compound; space group; system; theory; remark; isotropic ¹⁸⁹Os hyperfine coupling a [MHz]
wurtzite GaN; P63mc; Os_Ga, charge 0, spin 1/2, about Cs symmetry, nucleus: Os with 4 N at 1.98 to 2.07 Å, part of the defect and with the most spin; DD-PBE0 on HSE06 geometries; "transition-metal guests' couplings missed their lab check; much of the isotropic part may be the PAW potential's error; the PAW potential made test molecules' isotropic parts too large; the orbital term is left out, and may be large; the isotropic part lacks core polarization"; 13.2
monoclinic HfO2; P21/c; Os on Hf's site, charge 0, spin 1, about C1 symmetry, nucleus: Os with 6 O at 1.94 to 2.17 Å, part of the defect and with the most spin; hybrid DFT (HSE06); "transition-metal guests' couplings missed their lab check; much of the isotropic part may be the PAW potential's error; the PAW potential made test molecules' isotropic parts too large; the orbital term is left out, and may be large; the isotropic part lacks core polarization; in a test radical the isotropic part was over 25% off the all-electron value"; -300